Mo3 O14 V2 (#7) was studied in r2SCAN+U, where its formation energy equals -2.02 eV per atom. Cs1 Ni1 Te1 (#62) was studied in r2SCAN, where its formation energy equals -0.63 eV per atom. orthorhombic AgNbO<sub>3</sub> (#57) was studied in HSE06, where its formation energy equals -1.94 eV per atom. MgCd2PI3 (Pm) was studied in r2SCAN+rVV10, where its formation energy equals -0.67 eV per atom. La2 Pb1 S4 (#122) was studied in r2SCAN, where its formation energy equals -1.97 eV per atom. LuYInSbO7 (Imma) was studied in r2SCAN, where its formation energy equals -2.73 eV per atom. Li8Al6Ti6TaNb9O50 (P1) was studied in r2SCAN, where its formation energy equals -2.95 eV per atom. Within r2SCAN, Fe1 I1 Sc1 (#216) (no spin) is found to have a formation energy of 0.18 eV per atom.